Relaxed structures from a DFT study of Te on Sb's site at the Ga core of the 90° Shockley partial in GaSb (F-43m)

They can include metastable forms and reference structures, such as a clean host or a free molecule. Learned potentials proposed many of the starting structures, and made any amorphous part.

The defect in the dipole's cell (Ga288Sb287Te, charge +1), relaxed in r2SCAN:
576
Lattice="21.2393 -21.3152 0.0118 23.7565 21.3152 -0.032 0 0 17.3492" pbc="T T T"
Sb 22.117 -18.209 0.012
Ga 24.591 -17.308 0.01
Sb 24.483 -14.653 0.008
Sb 16.972 -14.638 0.009
Ga 19.481 -13.75 0.012
Sb 11.88 -11.098 0.019
Sb 19.442 -11.088 0.008
Sb 26.916 -11.075 -0.001
Ga 21.951 -10.206 0.005
Sb 29.425 -7.564 -0.006
Sb 21.983 -7.547 0.006
Ga 16.983 -6.651 -0.002
Ga 24.49 -6.657 0.002
Ga 31.917 -6.703 0.017
Ga 9.302 -6.627 0.015
Sb 31.965 -4.053 0.016
Sb 9.209 -3.96 0.017
Sb 24.61 -3.996 0.001
Ga 4.143 -3.107 0.016
Ga 19.66 -3.111 -0.001
Ga 27.12 -3.099 -0.006
Sb 20.017 -0.464 -0.001
Ga 1.222 0.448 0.034
Sb 8.253 3.091 -0.003
Sb 22.855 3.103 -0.003
Sb 38.349 3.062 0.005
Ga 25.38 4.012 -0.003
Ga 40.846 4.018 -0.011
Ga 18.001 4.058 0.005
Sb 33.097 6.602 0.023
Sb 18.065 6.688 0.004
Sb 25.499 6.668 -0.002
Ga 28.022 7.547 0.002
Ga 35.627 7.521 -0.007
Ga 20.553 7.565 -0.002
Sb 13.124 10.186 -0.017
Sb 20.572 10.21 0.002
Sb 28.062 10.21 -0.002
Ga 15.61 11.046 0.025
Ga 23.06 11.107 -0.007
Ga 30.58 11.094 0.011
Sb 23.02 13.762 -0.01
Sb 30.553 13.764 -0.006
Ga 18.053 14.572 -0.014
Ga 25.513 14.653 -0.013
Sb 25.405 17.31 -0.02
Ga 20.401 18.181 -0.017
Sb 3.764 -0.452 0.099
Ga 8.582 0.41 0.083
Ga 33.073 3.909 0.069
Sb 15.582 13.681 0.069
Ga 34.465 -3.263 0.19
Ga 15.011 0.669 0.32
Sb 34.984 -0.684 0.698
Ga 12.722 0.553 1.297
Sb 37.624 -0.658 1.918
Sb 13.23 -3.866 1.999
Te 11.87 3.163 2.031
Sb 30.623 -11.092 2.143
Ga 13.172 -6.558 2.092
Ga 15.862 -3.057 2.14
Sb 31.103 -0.5 2.122
Sb 23.731 -0.446 2.15
Ga 26.281 0.46 2.092
Ga 42.508 0.471 2.139
Ga 7.014 4.067 2.121
Ga 14.357 4.157 2.141
Ga 9.396 7.6 2.093
Sb 21.649 17.285 2.15
Ga 24.118 18.191 2.147
Sb 18.387 -18.193 2.178
Ga 20.876 -17.293 2.182
Sb 20.749 -14.641 2.176
Sb 28.176 -14.616 2.154
Ga 15.656 -13.796 2.179
Ga 23.241 -13.754 2.174
Sb 15.65 -11.108 2.17
Sb 23.198 -11.1 2.17
Ga 33.124 -10.285 2.16
Ga 10.622 -10.167 2.192
Ga 18.174 -10.21 2.18
Ga 25.686 -10.203 2.171
Sb 33.113 -7.661 2.166
Sb 25.713 -7.552 2.169
Sb 10.633 -7.468 2.179
Sb 18.211 -7.537 2.185
Ga 20.74 -6.661 2.177
Ga 28.207 -6.674 2.161
Sb 5.449 -3.974 2.194
Sb 20.867 -3.998 2.182
Sb 28.302 -4.019 2.163
Ga 38.003 -3.273 2.169
Ga 30.796 -3.158 2.188
Ga 23.393 -3.095 2.167
Ga 7.957 -3.034 2.231
Sb 16.429 -0.442 2.245
Ga 18.92 0.443 2.203
Sb 4.587 3.097 2.17
Sb 19.152 3.098 2.172
Sb 26.636 3.106 2.152
Ga 36.934 3.858 2.167
Ga 21.649 4.002 2.169
Ga 29.207 3.967 2.16
Sb 29.295 6.641 2.162
Sb 36.884 6.567 2.155
Sb 21.763 6.656 2.167
Sb 14.335 6.764 2.17
Ga 31.84 7.503 2.205
Ga 16.846 7.553 2.175
Ga 24.262 7.562 2.166
Sb 16.848 10.186 2.19
Sb 24.302 10.221 2.165
Sb 31.867 10.198 2.178
Ga 19.327 11.082 2.171
Ga 26.808 11.114 2.164
Sb 19.287 13.728 2.17
Sb 26.784 13.776 2.16
Ga 21.761 14.632 2.16
Ga 29.292 14.676 2.166
Sb 23.769 20.85 2.158
Ga 35.587 -6.816 2.278
Ga 5.071 0.453 2.25
Sb 34.287 3.008 2.292
Sb 35.559 -4.186 2.378
Sb 7.661 -0.37 2.418
Ga 33.547 0.443 2.614
Sb 12.666 -0.377 3.871
Ga 12.07 -2.983 4.215
Sb 41.225 -0.466 4.244
Ga 29.871 0.447 4.241
Ga 38.651 0.45 4.202
Sb 22.125 -18.205 4.349
Sb 16.969 -14.652 4.342
Sb 24.475 -14.656 4.344
Ga 19.48 -13.762 4.343
Ga 26.949 -13.763 4.342
Sb 19.445 -11.101 4.341
Sb 26.903 -11.119 4.336
Ga 29.383 -10.251 4.321
Ga 14.392 -10.162 4.328
Ga 21.953 -10.216 4.34
Sb 21.988 -7.558 4.338
Sb 29.379 -7.621 4.33
Sb 14.41 -7.467 4.301
Ga 31.879 -6.85 4.335
Ga 24.49 -6.659 4.336
Sb 31.88 -4.234 4.331
Sb 24.609 -4.003 4.331
Ga 19.624 -3.09 4.347
Ga 27.113 -3.109 4.328
Sb 27.383 -0.455 4.303
Ga 1.242 0.457 4.327
Sb 15.434 3.081 4.295
Sb 22.869 3.104 4.333
Sb 38.318 3.095 4.32
Sb 8.19 3.213 4.315
Ga 17.924 3.986 4.328
Ga 25.395 4.007 4.324
Ga 40.842 4.004 4.307
Ga 10.615 4.18 4.333
Sb 18.034 6.637 4.342
Sb 25.515 6.67 4.327
Sb 10.652 6.787 4.254
Ga 20.525 7.532 4.333
Ga 35.628 7.505 4.335
Ga 28.039 7.561 4.326
Sb 13.12 10.232 4.342
Sb 20.558 10.183 4.334
Sb 28.087 10.234 4.327
Ga 23.045 11.091 4.334
Ga 30.61 11.141 4.336
Sb 23.009 13.747 4.33
Sb 30.618 13.83 4.327
Ga 18.054 14.596 4.348
Ga 25.499 14.638 4.325
Sb 25.382 17.294 4.318
Ga 20.409 18.199 4.314
Ga 24.599 -17.303 4.352
Sb 11.881 -11.109 4.353
Ga 16.957 -6.613 4.351
Ga 9.386 -6.506 4.357
Sb 39.217 -4.073 4.363
Sb 17.049 -3.939 4.363
Sb 9.407 -3.794 4.358
Ga 4.111 -3.121 4.351
Sb 3.75 -0.462 4.352
Sb 19.997 -0.444 4.425
Ga 15.157 0.407 4.388
Ga 22.546 0.453 4.358
Sb 30.434 3.062 4.357
Sb 33.091 6.592 4.406
Ga 13.136 7.613 4.351
Ga 15.623 11.035 4.368
Sb 15.603 13.66 4.409
Ga 34.289 -3.29 4.544
Ga 33.056 3.896 4.467
Ga 8.778 0.647 4.688
Sb 33.8 -0.697 5.069
Ga 11.056 0.642 5.694
Sb 31.148 -0.672 6.262
Sb 37.665 -0.506 6.434
Ga 42.49 0.455 6.419
Sb 11.833 3.121 6.385
Sb 18.36 -18.206 6.513
Ga 20.856 -17.308 6.517
Sb 20.737 -14.652 6.517
Sb 28.182 -14.614 6.522
Ga 23.232 -13.768 6.516
Ga 15.703 -13.744 6.51
Sb 15.673 -11.073 6.493
Sb 23.187 -11.112 6.512
Sb 30.628 -11.096 6.489
Ga 10.622 -10.172 6.522
Ga 18.195 -10.198 6.507
Ga 25.676 -10.22 6.504
Ga 33.116 -10.25 6.525
Sb 25.695 -7.571 6.506
Sb 33.108 -7.625 6.531
Sb 10.632 -7.475 6.522
Sb 18.229 -7.536 6.502
Ga 20.754 -6.66 6.505
Ga 28.188 -6.712 6.502
Ga 13.166 -6.554 6.488
Sb 28.252 -4.069 6.504
Sb 5.425 -4.008 6.508
Sb 20.88 -4.003 6.501
Sb 13.214 -3.859 6.474
Ga 30.741 -3.273 6.481
Ga 37.962 -3.171 6.511
Ga 7.919 -3.055 6.506
Ga 23.406 -3.102 6.502
Sb 23.754 -0.454 6.516
Ga 26.261 0.477 6.494
Sb 4.594 3.111 6.508
Sb 19.119 3.089 6.503
Sb 26.616 3.12 6.504
Ga 14.31 4.016 6.473
Ga 21.633 3.988 6.495
Ga 29.167 4.005 6.496
Ga 37.04 3.988 6.527
Ga 7.04 4.067 6.527
Sb 21.755 6.648 6.501
Sb 14.333 6.659 6.491
Sb 29.279 6.668 6.505
Sb 36.95 6.656 6.502
Ga 16.821 7.529 6.513
Ga 24.259 7.546 6.496
Ga 31.817 7.543 6.541
Ga 9.414 7.586 6.46
Sb 16.843 10.168 6.534
Sb 24.299 10.205 6.498
Sb 31.858 10.223 6.514
Ga 19.326 11.058 6.504
Ga 26.805 11.094 6.496
Sb 19.298 13.703 6.501
Sb 26.773 13.756 6.492
Ga 21.762 14.642 6.496
Ga 29.278 14.648 6.49
Sb 21.655 17.299 6.488
Ga 24.126 18.204 6.487
Sb 23.797 20.866 6.463
Ga 35.595 -6.804 6.582
Ga 15.811 -3.012 6.553
Sb 7.327 -0.439 6.614
Ga 4.847 0.449 6.557
Ga 18.678 0.448 6.579
Sb 34.52 3.061 6.637
Sb 35.567 -4.174 6.65
Sb 16.075 -0.352 6.737
Ga 35.238 0.489 6.948
Sb 11.066 -0.419 8.202
Ga 11.709 -3.013 8.547
Ga 30.137 0.449 8.545
Sb 14.442 -7.515 8.636
Sb 27.552 -0.459 8.596
Sb 41.385 -0.468 8.626
Ga 38.902 0.435 8.553
Sb 30.471 3.091 8.637
Ga 10.68 4.088 8.567
Sb 10.648 6.712 8.612
Sb 22.12 -18.208 8.686
Ga 24.595 -17.309 8.686
Sb 24.485 -14.653 8.683
Sb 16.972 -14.638 8.684
Ga 19.482 -13.75 8.688
Ga 26.949 -13.719 8.68
Sb 11.88 -11.098 8.694
Sb 19.443 -11.088 8.683
Sb 26.918 -11.079 8.675
Ga 14.403 -10.194 8.665
Ga 21.952 -10.207 8.681
Ga 29.407 -10.207 8.66
Sb 29.425 -7.564 8.671
Sb 21.984 -7.547 8.681
Ga 24.491 -6.657 8.678
Ga 31.917 -6.702 8.693
Ga 9.301 -6.625 8.69
Ga 16.981 -6.649 8.673
Sb 31.966 -4.053 8.691
Sb 39.207 -4.103 8.655
Sb 9.21 -3.96 8.691
Sb 17.104 -3.987 8.668
Sb 24.61 -3.996 8.677
Ga 4.145 -3.106 8.691
Ga 19.655 -3.109 8.673
Ga 27.121 -3.1 8.67
Sb 20.01 -0.462 8.674
Ga 1.225 0.448 8.709
Ga 22.524 0.457 8.657
Sb 8.267 3.103 8.661
Sb 22.85 3.103 8.669
Sb 38.35 3.062 8.68
Sb 15.52 3.229 8.678
Ga 33.072 3.909 8.744
Ga 25.376 4.011 8.67
Ga 40.847 4.018 8.665
Ga 17.997 4.056 8.675
Sb 33.096 6.603 8.698
Sb 18.068 6.687 8.681
Sb 25.498 6.667 8.672
Ga 28.02 7.547 8.676
Ga 35.627 7.522 8.668
Ga 13.13 7.56 8.654
Ga 20.552 7.566 8.672
Sb 13.124 10.184 8.659
Sb 20.574 10.211 8.677
Sb 28.061 10.21 8.672
Ga 15.609 11.047 8.702
Ga 23.061 11.108 8.667
Ga 30.579 11.095 8.686
Sb 15.583 13.682 8.744
Sb 23.022 13.763 8.665
Sb 30.553 13.764 8.669
Ga 18.054 14.573 8.661
Ga 25.514 14.654 8.662
Sb 25.406 17.311 8.655
Ga 20.402 18.182 8.658
Sb 3.767 -0.45 8.774
Ga 8.595 0.425 8.75
Ga 34.466 -3.263 8.865
Ga 14.948 0.67 9.012
Sb 34.985 -0.684 9.372
Ga 12.659 0.656 10.009
Sb 37.624 -0.658 10.593
Sb 13.226 -3.864 10.673
Sb 11.879 3.146 10.701
Sb 28.186 -14.624 10.829
Ga 23.243 -13.756 10.849
Sb 15.649 -11.106 10.844
Sb 23.2 -11.101 10.845
Sb 30.626 -11.102 10.821
Ga 33.124 -10.286 10.835
Ga 25.688 -10.205 10.847
Sb 33.113 -7.662 10.841
Sb 25.714 -7.554 10.844
Ga 28.208 -6.676 10.839
Ga 13.171 -6.553 10.767
Sb 28.302 -4.02 10.839
Ga 38.003 -3.273 10.843
Ga 23.391 -3.095 10.841
Ga 15.855 -3.049 10.815
Sb 31.103 -0.5 10.797
Sb 23.729 -0.445 10.823
Ga 26.279 0.46 10.766
Ga 42.51 0.472 10.814
Sb 4.593 3.097 10.844
Sb 19.15 3.1 10.844
Sb 26.632 3.106 10.826
Ga 36.934 3.859 10.841
Ga 21.646 4.002 10.843
Ga 29.204 3.967 10.835
Ga 7.025 4.054 10.796
Ga 14.286 4.147 10.807
Sb 29.293 6.641 10.836
Sb 36.884 6.568 10.83
Sb 21.763 6.656 10.841
Sb 14.354 6.755 10.843
Ga 9.412 7.587 10.775
Ga 16.848 7.563 10.849
Ga 24.261 7.563 10.841
Sb 24.303 10.221 10.84
Ga 19.331 11.088 10.845
Ga 26.808 11.114 10.839
Sb 19.29 13.733 10.845
Sb 26.785 13.777 10.834
Ga 21.763 14.635 10.835
Ga 29.293 14.679 10.841
Sb 21.651 17.287 10.825
Ga 24.119 18.193 10.822
Sb 23.772 20.851 10.833
Sb 18.39 -18.192 10.853
Ga 20.88 -17.293 10.857
Sb 20.751 -14.642 10.851
Ga 15.656 -13.795 10.853
Ga 10.621 -10.166 10.867
Ga 18.174 -10.209 10.854
Sb 10.633 -7.467 10.853
Sb 18.21 -7.536 10.859
Ga 20.739 -6.659 10.851
Sb 5.452 -3.971 10.869
Sb 20.864 -3.996 10.856
Ga 30.796 -3.158 10.863
Ga 7.96 -3.027 10.904
Sb 16.414 -0.434 10.912
Ga 18.906 0.445 10.875
Ga 5.078 0.454 10.924
Ga 31.839 7.503 10.88
Sb 16.855 10.193 10.864
Sb 31.866 10.198 10.852
Ga 35.587 -6.816 10.953
Sb 34.287 3.008 10.967
Sb 35.559 -4.186 11.053
Sb 7.669 -0.364 11.086
Ga 33.548 0.443 11.288
Sb 12.67 -0.388 12.539
Ga 12.074 -2.982 12.896
Sb 41.225 -0.465 12.919
Ga 29.87 0.447 12.916
Ga 38.651 0.451 12.876
Sb 15.442 3.096 12.945
Ga 10.668 4.103 12.898
Sb 10.657 6.73 12.926
Sb 22.13 -18.204 13.025
Ga 24.605 -17.305 13.027
Sb 16.969 -14.651 13.016
Sb 24.479 -14.657 13.019
Ga 19.48 -13.762 13.017
Ga 26.955 -13.767 13.011
Sb 11.88 -11.109 13.027
Sb 19.445 -11.101 13.015
Sb 26.905 -11.123 13.011
Ga 29.387 -10.258 12.996
Ga 14.392 -10.16 13.003
Ga 21.953 -10.216 13.013
Sb 21.988 -7.558 13.012
Sb 29.381 -7.626 13.006
Sb 14.409 -7.466 12.975
Ga 31.879 -6.852 13.009
Ga 24.489 -6.658 13.009
Ga 16.956 -6.611 13.025
Ga 9.385 -6.505 13.031
Sb 31.88 -4.235 13.007
Sb 39.216 -4.073 13.037
Sb 24.608 -4.003 13.004
Sb 17.047 -3.938 13.034
Sb 9.41 -3.793 13.032
Ga 4.112 -3.12 13.025
Ga 19.622 -3.088 13.022
Ga 27.112 -3.108 13.002
Sb 3.753 -0.461 13.025
Sb 27.382 -0.454 12.977
Ga 1.245 0.458 13.002
Ga 22.544 0.454 13.031
Sb 22.866 3.105 13.008
Sb 30.433 3.062 13.032
Sb 38.319 3.095 12.994
Sb 8.203 3.223 12.999
Ga 17.927 3.986 13.006
Ga 25.393 4.007 12.999
Ga 40.843 4.004 12.981
Sb 18.038 6.638 13.013
Sb 25.514 6.67 13.002
Ga 20.526 7.534 13.007
Ga 35.628 7.506 13.009
Ga 13.125 7.603 13.004
Ga 28.038 7.561 13.001
Sb 13.118 10.223 13.014
Sb 20.56 10.184 13.008
Sb 28.086 10.234 13.001
Ga 15.62 11.033 13.04
Ga 23.046 11.092 13.008
Ga 30.61 11.141 13.011
Sb 23.01 13.748 13.004
Sb 30.618 13.83 13.001
Ga 18.053 14.595 13.023
Ga 25.5 14.64 13
Sb 25.384 17.295 12.992
Ga 20.409 18.199 12.988
Sb 19.996 -0.442 13.093
Ga 15.152 0.426 13.057
Ga 33.055 3.896 13.141
Sb 33.09 6.592 13.08
Sb 15.603 13.658 13.083
Ga 34.289 -3.291 13.219
Ga 8.774 0.655 13.36
Sb 33.8 -0.698 13.744
Ga 11.059 0.632 14.351
Sb 31.148 -0.672 14.936
Sb 11.837 3.115 15.037
Sb 37.664 -0.507 15.109
Ga 42.489 0.455 15.093
Ga 14.308 4.017 15.119
Ga 9.422 7.567 15.111
Sb 23.797 20.866 15.137
Sb 18.359 -18.205 15.187
Ga 20.856 -17.308 15.19
Sb 20.737 -14.652 15.191
Sb 28.184 -14.615 15.197
Ga 23.232 -13.768 15.188
Ga 15.703 -13.744 15.184
Sb 15.673 -11.073 15.167
Sb 23.187 -11.112 15.186
Sb 30.631 -11.111 15.164
Ga 33.115 -10.253 15.194
Ga 10.622 -10.172 15.196
Ga 18.195 -10.198 15.181
Ga 25.675 -10.22 15.175
Sb 25.695 -7.571 15.18
Sb 33.108 -7.628 15.206
Sb 10.632 -7.475 15.195
Sb 18.229 -7.536 15.175
Ga 20.753 -6.66 15.179
Ga 28.188 -6.712 15.174
Ga 13.166 -6.558 15.165
Sb 28.252 -4.069 15.177
Sb 5.425 -4.008 15.183
Sb 20.88 -4.002 15.174
Sb 13.214 -3.865 15.153
Ga 30.741 -3.273 15.155
Ga 37.961 -3.172 15.185
Ga 7.92 -3.057 15.179
Ga 23.407 -3.101 15.175
Ga 15.81 -3.019 15.229
Sb 23.755 -0.454 15.188
Ga 4.846 0.449 15.233
Ga 26.261 0.478 15.168
Sb 4.596 3.111 15.188
Sb 19.122 3.09 15.181
Sb 26.617 3.121 15.178
Ga 21.636 3.989 15.174
Ga 29.167 4.005 15.171
Ga 37.04 3.988 15.201
Ga 7.041 4.068 15.193
Sb 21.756 6.648 15.176
Sb 14.334 6.66 15.151
Sb 29.279 6.668 15.179
Sb 36.95 6.656 15.176
Ga 16.823 7.528 15.181
Ga 24.26 7.546 15.172
Ga 31.817 7.543 15.216
Sb 16.843 10.167 15.207
Sb 24.299 10.206 15.173
Sb 31.858 10.223 15.189
Ga 19.326 11.058 15.177
Ga 26.805 11.094 15.171
Sb 19.298 13.703 15.175
Sb 26.773 13.755 15.166
Ga 21.762 14.642 15.17
Ga 29.278 14.648 15.164
Sb 21.654 17.299 15.162
Ga 24.125 18.204 15.161
Ga 35.595 -6.805 15.256
Sb 35.566 -4.175 15.325
Sb 7.326 -0.441 15.285
Ga 18.69 0.448 15.252
Sb 34.52 3.06 15.31
Sb 16.089 -0.358 15.393
Ga 35.238 0.488 15.622
Sb 11.05 -0.421 16.864
Ga 11.71 -3.019 17.226
Ga 30.137 0.45 17.219
Ga 38.902 0.435 17.227
Ga 10.642 4.105 17.163
Ga 26.945 -13.715 17.348
Ga 14.404 -10.197 17.341
Ga 29.407 -10.207 17.326
Sb 14.444 -7.518 17.311
Sb 39.206 -4.103 17.33
Sb 17.109 -3.99 17.341
Sb 27.552 -0.458 17.27
Sb 41.384 -0.469 17.3
Ga 22.529 0.456 17.332
Sb 30.472 3.091 17.311
Sb 15.513 3.23 17.331
Sb 10.652 6.723 17.291
Ga 13.138 7.562 17.311
